| Crystal | Space group | Case | Functional | Remark | Isotropic ⁹¹Zr hyperfine coupling a [MHz] |
|---|---|---|---|---|---|
| monoclinic ZrO2 | No. 14 | Zn_{Zr} defect, charge -1, spin 1/2, about C1 symmetry, nucleus: Zr with 7 O at 2.06 to 2.28 Å, 2.13 Å from the atom with the most spin | r2SCAN on HSE06 geometries | this charge is never the stable one; the isotropic part is numerically unsure by about 3 MHz; the isotropic part lacks core polarization; in a test radical the isotropic part was over 25% off the all-electron value | 10.1 |